Within r2SCAN meta-GGA, trirutile-type lithium hexafluorotitanate is found to have a static εr of 8.4.

MgHgS2 (I-42d, #122) was studied in r2SCAN meta-GGA, where its static εr equals 11.9.

Within r2SCAN meta-GGA, ZnGaPS (R3m, #160) is found to have a static εr of 10.1.

Within r2SCAN meta-GGA, Ga2Ge2O7 (P21/c, #14) is found to have a static εr of 11.3.